formula	space group	theory	formation energy [eV per atom]	measured
GaSCl	No. 62	r2SCAN+rVV10	-1.06	-
SrLaIn2As3	No. 11	r2SCAN+rVV10	-1.06	-
dimercury sulfate (Hg2SO4)	No. 67	r2SCAN+rVV10	-1.07	Hg2SO4 (P2/c): formation enthalpy -741.99 kJ/mol (298 K)
PdSnTe	No. 29	r2SCAN+rVV10	-0.45	-
LuNiAs	No. 216	r2SCAN+rVV10	-1.03	-
barium monosulfide (BaS)	No. 194	r²SCAN	-2.40	BaS (Fm-3m): formation enthalpy -111.1 kcal/mol (alternative value)
ScMoGaC	No. 186	r²SCAN	-0.49	-
OsIr3PtBe3	P4mm	GGA-PBEsol	-0.48	-